TaV4Zr (#216) / PET-OMat-S (machine-learned potential) / ΔHf 0.0 eV/atom
LaO8Ta2Y (#3) / DFT (r2SCAN) / average volume per atom 13 Å³/atom